First-principles data

Compound	Symmetry	Case	Method	Remark	Result
HfC	Fm-3m	Ti migration by the interstitial mechanism	r²SCAN	not checked against measurements	migration barrier in all three dimensions 1.88 eV; solution energy at the highest saddle point, relative to bulk Ti 8.91 eV
diffusion of the Mo self-interstitial along the coincidence interface of tetragonal MoSi2(110) with N-terminated TiN(111)	-	near-coincidence 4:9 cell, rotated through 0.1°, TiN layer under 0.9% and 0.6% in-plane strain	r²SCAN	this method missed its lab check; an idealized interface	migration activation energy Ea,m parallel to [-111] 3.08 eV; in-plane migration barrier perpendicular to [-111] 3.08 eV; lowest-direction migration energy relative to bulk 1.69 eV; migration barrier in the easiest direction minus the bulk's, plus the segregation energy -6.26 eV